{"compound": "α-cristobalite SiO2(101) with 4.9 single silanols per nm²", "system": "O atom (in C4H12NO3Si; bonded to 2 O; accepting an H bond from O) of the adsorbed product of the step O-SiH2(NHtBu)* + O3 → O-SiH(NHtBu)(OOOH)* (earlier: SiH2(NHtBu)2 binds at O-H and loses NHtBu as tBuNH2), coverage 0.61 per nm²", "method": "r2SCAN ΔSCF on r2SCAN+rVV10 geometries", "remark": "its lab check passed, but had no case like this; the product may have lower forms", "O 1s core-level shift excluding final-state screening, relative to the same line of the substrate [eV]": 3.31}
{"compound": "bare hexagonal La2O3(0001)", "system": "surface O atom (bonded to O and 3 La; 1.4 Å below the adsorbate-free surface's top heavy atom) beside reacted ClF3 (split into ClF (on La) and 2 × F (on La)), coverage 0.83 per nm²", "method": "r2SCAN ΔSCF on r2SCAN+rVV10 geometries", "remark": "its lab check passed, but had no case like this; the substrate's O line converged slowly; other products may be lower", "O 1s core-level shift excluding final-state screening, relative to the same line of the substrate [eV]": 2.60}